{"compound": "zinc-blende GaAs", "space_group": "F-43m", "system": "interstitial As, charge 0, spin 1/2, about Cs symmetry, nucleus: As with 4 Ga at 2.43 to 2.48 Å, 4.63 Å from the atom with the most spin, mean of 2 alike", "method": "HSE06", "remark": "the isotropic part lacks core polarization; in a test radical the isotropic part was over 25% off the all-electron value", "smallest-magnitude principal value of the ⁷⁵As hyperfine tensor [MHz]": 101, "principal HFCC A(⁷⁵As), intermediate in magnitude [MHz]": 102, "⁷⁵As A-tensor principal value A_3 (ordered by increasing magnitude) [MHz]": 137}